Calculated properties

| Compound | Symmetry | System | Method | Remark | Result |
|---|---|---|---|---|---|
| amorphous Al2O3 on amorphous SiO2 | - | O atom (bonded to 3 Al at 1.74 to 1.92 Å; 1.0 Å into the amorphous Al2O3 from the interface) in a stack | HSE06 ΔSCF | atoms' shifts narrowly missed their lab check; one small model of the interface | O 1s BE shift (reference: mean peak position inside the amorphous Al$_2$O$_3$ film) -0.21 eV |
| trivalent Ge center back-bonded to two Ge atoms and one O atom near the Ge(001)/Al$_2$O$_3$ interface | - | 0.3 Å into the Ge from interface 2, the lower (001) face of Ge against Al2O3, total charge 0, reaction: Ge• + H2 → Ge-H + H | LC-ωPBE | one path at one site in one model; the released atom ends up bonded, not free; an end point may not be fully relaxed; the path dips below its start; not checked against measurements | E$_{FS}$ − E$_{IS}$ 0.03 eV |
| YPdTl | P-62m | r2SCAN structure | PBEsol + Boltzmann transport with a constant mean free path | the same calculation in r2SCAN missed its lab check; so anisotropic that a polycrystal's value can lie far from the mean | single-band carrier concentration at 295 K from the absolute value of the mean R$_H$ 4.39 ×10²² cm⁻³; Hall mobility per nm of mean free path at 295 K 0.827 cm²/(V s) |
| SrPtIn2 | Cmcm | r2SCAN structure, axes a < c < b | r2SCAN + Boltzmann transport with a constant mean free path | this method missed its lab check | low-field Hall coefficient R$_0$ for H ∥ a at T = 295 K -5.58 ×10⁻¹⁰ m³/C; ordinary low-field Hall coefficient R$_H$ for B ∥ b at 295 K (negative for electrons) 2.04 ×10⁻¹⁰ m³/C; ordinary weak-field Hall coefficient at 295 K with the field along the c axis (negative for electron-like carriers) -2.36 ×10⁻¹⁰ m³/C; directionally averaged low-field Hall coefficient R$_0$ at T = 295 K -1.97 ×10⁻¹⁰ m³/C |
| Mo(110) surface with a 1/2 ML (2×1) oxygen overlayer in threefold sites | - | surface Mo atom (bonded to H, O and 10 Mo, and to Ge of the adsorbate; 1.1 Å below the adsorbate-free surface's top heavy atom; one of 2 alike) beside reacted GeH4 (split into GeH3 (on Mo) and H (on Mo)), surface coverage 0.89 nm⁻² | r2SCAN+rVV10 | other products may be lower | bonded Mo–H distance 1.91 Å; bonded Mo–O distance 2.10 Å; shortest Mo-Mo bond distance 2.61 Å; longest Mo-Mo bond distance 3.21 Å; Mo–Ge(ads) bond length 2.74 Å |
| isolated slab with 5 metal-atom layers built from bulk ferroelectric Pca21 ZrO$_2$ in the (111) orientation | - | polar axis c, with 1 × (O²⁻ added on the positive face and O²⁻ taken off on the negative face) per 46 Å² cell | one-shot HSE06 on r2SCAN+rVV10 orbitals and geometries | not checked against measurements | total energy of the corresponding bulk phase relative to the bulk m-phase (P21/c) 62.4 meV per cation; ΔIP vs. bare film (bulk VBM reference, mean of both surfaces) -1.23 eV |
| gas-phase reaction Ni(OAc)2 → Ni(OAc) + OAc | - | - | r2SCAN-D4//PBE0-D3(BJ) | not checked against measurements; a ground state's spin is unsure | bond dissociation enthalpy at 298 K 405.8 kJ mol⁻¹ |
| gas-phase dissociation Sb(SiMe3)3⁺ → Sb(SiMe3)2⁺ + SiMe3 | - | - | ωB97M-V//ωB97X-D3(BJ) | not checked against measurements; a ground state's spin is unsure | ΔE$_{diss}$(0 K) 3.25 eV |
| CH$_3$CCH(ad) → CH$_3$CC(ad) + H(ad) on Al/Ni-terminated NiAl(110) precovered with 12.8 × 10¹⁴ Al atoms/cm² | - | simulation cell of 0.94 nm² in the surface plane | RPBE//rev-vdW-DF2 | not checked against measurements | energy change of the surface reaction, each species adsorbed on its own 0.97 eV |
| h-BN-like GaN with 16.7% Lu substitution on the cation sublattice, layers constrained to be planar | - | film constrained in plane to the (0001) net of the wurtzite phase, equibiaxial strain -1%, alloy modeled by one Ga$_{40}$Lu$_8$N$_{48}$ SQS | HSE06 on r2SCAN+rVV10 geometries | not checked against measurements | valence band maximum relative to that of the wurtzite film, aligned at the anions 0.44 eV; conduction band minimum relative to that of the wurtzite film, aligned at the anions 0.09 eV |
| indium monophosphide | - | Bi at the P position, charge state q = 0 | GGA-PBEsol | - | distance between Bi and its 4 nearest In neighbours 2.79 Å; longitudinal force constant Φ$_L$(Bi–In) for the 4 In atoms nearest to Bi 6.2 eV/Å² |
| gaseous AlH(NMe3) | - | name: hydrido(trimethylamine)aluminium | PBE0-D3(BJ)//ωB97X-D3(BJ) | not checked against measurements; more diffuse functions might bind the anion more; the ion is at best metastable; a dipole-bound anion wouldn't show in this basis | adiabatic EA with the anion optimized to a complex of weakly interacting fragments -0.27 eV |
| 4H-carborundum | P6$_3$mc | O interstitial, 4H polytype, charge -1, spin 1/2, about Cs symmetry, nucleus: Si with 4 C at 1.87 to 1.89 Å, 2.73 Å from the atom with the most spin, mean of 2 alike | PBEsol on HSE06 geometries | this charge is never the stable one; probably depends on the cell's size; rough, as it's sensitive to the k-mesh; the isotropic part lacks core polarization | ²⁹Si isotropic hf coupling (A$_{xx}$ + A$_{yy}$ + A$_{zz}$)/3 -21.0 MHz; ²⁹Si anisotropic HFCC A$_{aniso}$ (A∥ = A$_{iso}$ + 2A_aniso) -1.52 MHz |
| amorphous In-Ga-Zn oxide (In:Ga:Zn = 1:2:1) | - | O atom (bonded to 1 In and 2 Ga; 2.92 Å from the defect) at an O vacancy (charge +2; the missing O was bonded to 1 In and 2 Ga; nearest metals Ga at 2.1 Å, In at 2.4 Å, Ga at 2.5 Å, Ga at 3.2 Å and Ga at 3.4 Å) | LAK on r2SCAN geometries | such values missed their lab check; a learned potential made the glass | electric quadrupole coupling constant C_Q of the O-17 nucleus 4.80 MHz |
| CHCHC* → CCHC* + H* on Ni(111) | - | - | harmonic transition-state theory on optB88-vdW//rev-vdW-DF2 | the same calculation in rev-vdW-DF2 missed its lab check on barriers | log₁₀ of the forward rate constant k$_f$ (s⁻¹) at 200 °C 5.3; log₁₀ of the forward rate constant k$_f$ (s⁻¹) at 300 °C 6.7; log₁₀ of the forward rate constant k$_f$ (s⁻¹) at 400 °C 7.7; lg(k$_{rev}$/s⁻¹) at 300 °C, site-normalised, unit coverages 7.8 |
| gas-phase reaction CH3C(O)NCH2 → CH2NCO + CH3 | - | - | a collision-limit estimate on ωB97M(2)//PBE0-D3(BJ) with Lindemann falloff | not checked against measurements | log10 of an upper bound on the rate constant in s⁻¹ at 300 °C, in 100 Pa of N$_2$ -8.7 |
| β-Si3N4(0001) with 6.0 F and 6.0 NH per nm² | - | etch step (*N)2SiF2 + HF(g) → (*N)SiF3 + *NH (HF breaking the Si-N back bond; once the site has reacted with 1 HF; the site also has a dative bond to *NH2), 1.50 nm² cell | r2SCAN+rVV10 | - | ZPE correction to the transition-state energy relative to the separated reactants 0.00 eV |
| elementary step SiH$_3$F* → SiH$_2$F* + H* over the silicon-terminated (021) facet of C49-phase TiSi$_2$ (axis convention a < c < b) | - | - | harmonic transition-state theory on RPBE//rev-vdW-DF2 | the reactant is unbound in this method, so this means little | log₁₀ of the forward rate constant k$_f$ (s⁻¹) at 200 °C 10.4; log₁₀ of the forward rate constant k$_f$ (s⁻¹) at 300 °C 10.8; log₁₀ of the forward rate constant k$_f$ (s⁻¹) at 400 °C 11.0 |
| F at an interstitial site in amorphous In-Zn oxide (In:Zn = 1:1 at. ratio) | - | site of a three-coordinate fluoride anion at charge -1, F bound to two Zn atoms at 2.04 and 2.11 Å and one In at 2.10 Å, Fermi energy at the conduction band edge, with respect to ½F$_2$ | DD-PBE0 | a learned potential made the glass; not checked against measurements; one site in one model | E^f (q = -1) -3.50 eV |
| charge-compensated Er-doped tetragonal Hf$_{0.5}$Zr$_{0.5}$O$_2$ (P42/nmc) with Er on 6.25% of cation sites and vacancies on 1.56% of O sites | - | coherent with the (001) plane of the polar phase at -2% biaxial strain, in its own most stable orientation, one SQS supercell (Hf$_{15}$Zr$_{15}$Er$_2$O$_{63}$) | r²SCAN | not checked against measurements | average ion-clamped dielectric constant ε$_∞$ 4.87 |
| gas-phase reaction Ti(N(CH3)2)2Cl2 → Ti(N(CH3)2)Cl2 + N(CH3)2 | - | - | a collision-limit estimate on ωB97M(2)//PBE0-D3(BJ) with Lindemann falloff | not checked against measurements | log10 of an upper bound on the rate constant in s⁻¹ at 300 °C, in 100 Pa of N$_2$ -10.0 |
| clean Si(001)-(2×1) with a single substitutional Ge in the top layer, at the nearest equivalent site not directly bonded to the reaction site | - | reaction Si2H6(g) → Si2H5* + H* (dissociative adsorption) at the two atoms of one dimer (bare Si and bare Si), 2.36 nm² slab cell | transition-state theory on rev-vdW-DF2//r2SCAN+rVV10 | r2SCAN+rVV10 missed its lab check on barriers | log₁₀ of the rate of crossing the barrier from the gas, per free site, in s⁻¹, at p = 1 Torr and T = 400 °C 3.1; log₁₀ of the rate of crossing the barrier from the gas, per free site, in s⁻¹, at p = 1 Torr and T = 600 °C 2.7; log₁₀ of the rate of crossing the barrier from the gas, per free site, in s⁻¹, at p = 1 Torr and T = 800 °C 2.5; log₁₀ of the rate of crossing the barrier from the gas, per free site, in s⁻¹, at p = 1 Torr and T = 1000 °C 2.4; log₁₀ of the first-order rate constant for reaction from the adsorbed state, in s⁻¹, at 400 °C 9.6; log₁₀ of the first-order rate constant for reaction from the adsorbed state, in s⁻¹, at 600 °C 10.0 |
| low quartz (silicon(IV) oxide) | - | Sn at the Si position paired with the O self-interstitial, charge +1, spin 1/2, about C1 symmetry, nucleus: O with 1 O at 1.32 Å and 1 Si at 1.74 Å, 1.32 Å from the atom with the most spin | DD-PBE0 on HSE06 geometries | - | isotropic ¹⁷O hyperfine constant A$_{iso}$ -49.7 MHz; anisotropic part b of the ¹⁷O hyperfine interaction (A∥ = a$_{iso}$ + 2b) -72.1 MHz; ¹⁷O quadrupole coupling constant -13.7 MHz; Voronoi atomic spin population ρ 0.381 electrons |
| single F-for-O substitution in amorphous-phase InGaZnO$_4$ | - | host O site (original neighbors: Ga 1.89 Å, Zn 1.95 Å, In 2.12 Å), Fermi level: CBM, references: 1/2 F$_2$, 1/2 O$_2$ | DD-PBE0 | a learned potential made the glass; not checked against measurements; one site in one model | E^f (q = +1) -0.48 eV; E^f (q = -1) 1.45 eV |
| reaction cod* → cyclo[CCH2CH2CHCHCH2CH2CH]* + H* on Si-terminated IrSi(011) (axes b < a < c) | - | cod: 1,5-cyclooctadiene | optB88-vdW//rev-vdW-DF2 | the same calculation in rev-vdW-DF2 missed its lab check | intrinsic activation energy of the surface step, from the adsorbed reactant 1.04 eV; saddle-point energy with respect to the gaseous reactant -0.63 eV |
| elementary step SiH$_2$F* → SiHF* + H* on the Si-terminated (011) surface of MnP-type RhSi (axes b < a < c) | - | - | harmonic transition-state theory on rev-vdW-DF2 | this method missed its lab check on barriers; the saddle is mainly another motion than the bond's breaking | log₁₀ of the forward rate constant k$_f$ (s⁻¹) at 200 °C 11.3; log₁₀ of the forward rate constant k$_f$ (s⁻¹) at 300 °C 11.6; log₁₀ of the forward rate constant k$_f$ (s⁻¹) at 400 °C 11.8; lg(k$_{rev}$/s⁻¹) at 300 °C, site-normalised, unit coverages 9.9 |
| reaction LaOF(g) + e⁻ → LaF⁺(g) + O⁻(g) + e⁻ | - | - | B2GP-PLYP-D3(BJ)//ωB97X-D3(BJ) | not checked against measurements | thermodynamic threshold energy at 0 K 11.50 eV |
| polar orthorhombic (Pca21) Hf$_{0.5}$Zr$_{0.5}$O$_2$ with Ti on 12.5% of the cation sites | - | zero pressure, one Hf$_{14}$Zr$_{14}$Ti$_4$O$_{64}$ SQS | HSE06 on r2SCAN+rVV10 geometries | not checked against measurements | computed bandgap (counting any defect levels) 4.6 eV |
| one N atom replacing one O atom in amorphous In-Zn oxide (In:Zn atomic ratio 1:5) | - | at an O position whose bonds to Zn were 1.94, 1.94, 2.03 and 2.14 Å long before the defect was created | HSE06 | a learned potential made the glass; not checked against measurements, and a related check on crystals missed; one site in one model | (+/-) charge transition level above the VBM 1.35 eV |
| an adlayer of NH3 on Si-terminated TaSi2(10-12) | - | 1.53 nm² cell | rev-vdW-DF2 | - | eΦ at an adsorbate coverage of 4.6 per nm² 2.62 eV; mean Bader charge per adsorbate at 4.6 per nm² -0.05 e; eΦ at an adsorbate coverage of 5.2 per nm² 2.33 eV; mean Bader charge per adsorbate at 5.2 per nm² -0.07 e |
| elemental silicon | - | single vacancy paired with the H interstitial, charge 0, spin 1/2, about Cs symmetry, nucleus: Si with 4 Si at 2.35 to 2.36 Å, 5.89 Å from the atom with the most spin | r2SCAN on HSE06 geometries | the isotropic part lacks core polarization | ²⁹Si isotropic hf coupling (A$_{xx}$ + A$_{yy}$ + A$_{zz}$)/3 -13.4 MHz; ²⁹Si anisotropic HFCC A$_{aniso}$ (A∥ = A$_{iso}$ + 2A_aniso) -1.95 MHz |
| amorphous In-Ga-Zn-O (In:Ga:Zn = 5:1:6) | - | In atom (bonded to 5 O; 3.27 Å from the defect) at interstitial H (charge -1; as H on metal; nearest metals Zn at 1.6 Å, In at 2.0 Å, Zn at 3.0 Å, Ga at 3.1 Å and Zn at 3.2 Å) | r²SCAN | not checked against measurements; a learned potential made the glass; usually not the lowest form at this charge; without the cell's charged background, about 0.2 eV higher per unit of positive charge; with the core hole its sign may differ | initial-state In 1s core-level shift (CLS) from the mean In binding energy in the defect-free film -0.16 eV; initial-state In 1s core-level binding energy shift relative to the same atom in the defect-free structure -0.12 eV |